Simulation summary

orthorhombic BaCsPS$_{4}$ (Pnma) / r2SCAN+rVV10 and r2SCAN / electron Frohlich coupling 2.99 / electron polaron binding 61 meV / electron polaron mass 1.2 m_e / hole Frohlich coupling 4.53 / hole polaron binding 97 meV / mean longitudinal polar phonon 20 meV
monoclinic NiPd$_{3}$Si$_{4}$ (P2$_{1}$/m), Pd 3d level, reference: palladium, in space group 225 / DFT-r2SCAN / binding energy from the Fermi level 337.69 eV / binding energy shift 2.61 eV / initial state part of the shift 1.93 eV / screening part of the shift 0.68 eV